1. 4H-SiC (P63mc, hexagonal), point defect S_C, 4H, C h-site, charge state 0, defect density 1e20 cm-3, isotropic average: HSE06 (partly with r2SCAN force constants) + T-matrix and Boltzmann transport (remark: the same calculation in r2SCAN missed its lab check; from a small supercell, whose images affect the defect strongly) κ_lat at 300 K with the defects modeled as pure mass disorder 372 W m⁻¹ K⁻¹, LTC at 300 K with the defect modelled solely by changes in interatomic force constants 290 W m⁻¹ K⁻¹
2. rhombohedral ZnInGaO4 (R3m, rhombohedral), point defect Ta_In, ordered cell, q = +2, no phonon-electron scattering, n_def = 1e20 cm⁻³, isotropic average: PBEsol (partly with r2SCAN force constants) + T-matrix and Boltzmann transport (remark: the same calculation in r2SCAN missed its lab check on dopants that give free carriers; the defect's scattering is probably a little low; the real, disordered material conducts heat much less well) lattice thermal conductivity (T = 300 K, boundary mean free path Λb = 20 nm) 4.67 W m⁻¹ K⁻¹, lattice thermal conductivity (T = 300 K, boundary mean free path Λb = 100 nm) 7.76 W m⁻¹ K⁻¹, lattice thermal conductivity (T = 300 K, boundary mean free path Λb = 1000 nm) 13.0 W m⁻¹ K⁻¹
3. wurtzite AlN, point defect Ni_Al, charge state 0, 3 unpaired spins, defect concentration 1e20 cm⁻³, isotropic average: PBEsol (partly with r2SCAN force constants) + T-matrix and Boltzmann transport (remark: the same calculation in r2SCAN missed its lab check; leaves out scattering by the defect's spin or reorientation) κ_lat at 300 K with the defects modeled as pure mass disorder 201 W m⁻¹ K⁻¹, LTC at 300 K with the defect modelled solely by changes in interatomic force constants 239 W m⁻¹ K⁻¹
4. cubic C (Fd-3m, cubic), point defect Zn_i, defects of charge +2, ignoring scattering from mobile carriers: PBEsol (partly with r2SCAN force constants) + T-matrix and Boltzmann transport (remark: the same calculation in r2SCAN missed its lab check on dopants that give free carriers; may not be converged in the phonon mesh; from a small supercell, whose images affect the defect strongly) lattice heat conductivity for 1 × 10¹⁷ defects per cubic centimetre at 300 K 2280 W m⁻¹ K⁻¹, phonon thermal conductivity at 300 K and a defect density of 1 × 10¹⁸ cm⁻³ 2070 W m⁻¹ K⁻¹, phonon contribution to the thermal conductivity at 300 K with 1 × 10¹⁹ defects per cm³ 1180 W m⁻¹ K⁻¹, lattice thermal conductivity at 300 K for a defect concentration of 1 × 10²⁰ cm⁻³ 299 W m⁻¹ K⁻¹
5. diamond cubic Si (Fd-3m), Ca on Si's site, charge +1, 1 unpaired electron, Ca relaxed off the site, no free-carrier scattering: r2SCAN + T-matrix and Boltzmann transport (remark: this method missed its lab check on dopants that give free carriers; leaves out scattering by the defect's spin or reorientation; rough, as it's largely extrapolated to long waves; rough, as its spin state depends on the k-points; rough, as an atom is too loosely held to be harmonic; its structure depends on the supercell's size) lattice thermal conductivity (LTC) with 1 × 10^21 defects/cm^3 at T = 300 K 12.3 W m⁻¹ K⁻¹